Simulation summary

## decomposition of surface-bound MoO2Cl2 to surface-bound MoO2Cl and Cl on Mo(110) with 7.1 coadsorbed NH per nm², surface cell area 1.12 nm²
optB88-vdW//rev-vdW-DF2 results
remark: the same calculation in rev-vdW-DF2 missed its lab check on clean surfaces' barriers; the layer rearranges into a higher form than its reference, and a lower one may exist; an adsorbed state may be short-lived; it may split as it lands; the layer has a lower arrangement that the search missed; the search may have missed a lower arrangement of the layer
transition-state energy relative to the adsorbed reactant: 0.26 eV

## dissociation of adsorbed Ru(C2H5) into adsorbed Ru(CH3CH) and H on Ru(10-11)
RPBE//rev-vdW-DF2 results
transition-state energy relative to the adsorbed reactant: 0.96 eV

## the reaction HF* → F* + H* on Si/Ti-terminated C54-TiSi2(131) (axes a < b < c)
RPBE//rev-vdW-DF2 results
transition-state energy relative to the adsorbed reactant: 0.02 eV
apparent activation energy relative to the gas-phase reactant: -0.49 eV

## splitting of Al(CH3)BrCl* into AlBrCl* + CH3* on the mixed aluminum/scandium-terminated Al3Sc(111) surface
rev-vdW-DF2 results
remark: this method missed its lab check
transition-state energy relative to the adsorbed reactant: 0.89 eV
apparent activation energy relative to the gas-phase reactant: -0.97 eV

## the reaction CC(CF3)O* → CF3CO* + C* on Rh(211)
rev-vdW-DF2 results
remark: this method missed its lab check
transition-state energy relative to the adsorbed reactant: 1.12 eV

## reaction W((CH3)3CN)(N(CH3)2)2* → W((CH3)3CN)(N(CH3)2)* + N(CH3)2* on W(110)
rev-vdW-DF2 results
remark: this method missed its lab check
transition-state energy relative to the adsorbed reactant: 1.04 eV

## reaction Al(EtCp)I* → AlI* + (EtCp)* on Al/Co-terminated CoAl(110)
RPBE//rev-vdW-DF2 results
transition-state energy relative to the adsorbed reactant: 0.33 eV

## decomposition of chemisorbed or physisorbed AlCl2F to surface-bound AlCl2 and F on Al/Ni-terminated NiAl(110)
RPBE//rev-vdW-DF2 results
transition-state energy relative to the adsorbed reactant: 0.64 eV
apparent activation energy relative to the gas-phase reactant: -0.31 eV

## reaction SiClCH3* → SiCH3* + Cl* on Si-terminated ZrSi2(021) (axes c < a < b)
r2SCAN+rVV10//rev-vdW-DF2 results
remark: the same calculation in rev-vdW-DF2 missed its lab check
transition-state energy relative to the adsorbed reactant: 0.43 eV

## the reaction SiCl2N(C(CH3)(NCH(CH3)2))(CH(CH3)2)* → SiClN(C(CH3)(NCH(CH3)2))(CH(CH3)2)* + Cl* on Ni-terminated δ-Ni2Si(100) (axes b < a < c)
rev-vdW-DF2 results
remark: this method missed its lab check; the barrier may be too low, as DFT didn't follow the whole path
transition-state energy relative to the adsorbed reactant: 0.22 eV

## H atom transfer from adsorbed CHCHCHCHCH to the Si-terminated NiSi2(111) surface, leaving CHCHCCHCH*
rev-vdW-DF2 results
remark: this method missed its lab check
transition-state energy relative to the adsorbed reactant: 1.03 eV

## reaction CH3C(CH2)CH2* → tmm* + H* on Al-terminated θ-CuAl2(001), tmm: trimethylenemethane
r2SCAN+rVV10//rev-vdW-DF2 results
remark: the same calculation in rev-vdW-DF2 missed its lab check
transition-state energy relative to the adsorbed reactant: 1.14 eV

## dissociation of adsorbed CHCHCHCHC into adsorbed CCHCHCHC and H on Ir(211)
rev-vdW-DF2 results
remark: this method missed its lab check
transition-state energy relative to the adsorbed reactant: 0.38 eV

## the reaction SiFI* → SiF* + I* on Ni/Si-terminated NiSi(111)
rev-vdW-DF2 results
remark: this method missed its lab check; the surface itself rearranges; an adsorbate has partly split; the saddle has no imaginary mode on a rigid slab; the saddle is mainly another motion than the bond's breaking
transition-state energy relative to the adsorbed reactant: 0.11 eV

## Br atom transfer from adsorbed SiBrCH3 to the Si-terminated Mo3Si(110) surface, leaving SiCH3*
r2SCAN+rVV10//rev-vdW-DF2 results
remark: the same calculation in rev-vdW-DF2 missed its lab check
transition-state energy relative to the adsorbed reactant: 0.23 eV

## reaction Rh(acac)3* → Rh(CH3C(O)CC(CH3)O)(acac)2* + H* on Al/Rh-terminated RhAl(110), acac: acetylacetonate
optB88-vdW//rev-vdW-DF2 results
remark: the same calculation in rev-vdW-DF2 missed its lab check
transition-state energy relative to the adsorbed reactant: 0.89 eV
apparent activation energy relative to the gas-phase reactant: -0.38 eV